First-principles data

1. RhPdCuAl [F-43m], at 6 GPa: hybrid DFT (HSE06) theoretical band gap 0.0 eV
2. Ag4V [#12]: HISS theoretical band gap 0.0 eV
3. Pb3BiZr4La4 [#107]: hybrid DFT (HSE06) theoretical band gap 0.0 eV
4. Au4Hf [#87], under uniaxial strain of +1% in the [001] direction: HISS theoretical band gap 0.0 eV
5. HfCdAs2 [#166]: DFT-PBEsol theoretical band gap 0.0 eV
6. Rb2Cs2TeHI [#44]: hybrid DFT (HSE06) theoretical band gap 2.8 eV
7. PdYLiGe [#216], in the LiYPdSn lattice: HSE12s theoretical band gap 0.3 eV
8. TiSnTe4 [P3m1], -0.75% biaxial strain in the (0001) plane: r2SCAN+rVV10 theoretical band gap 0.0 eV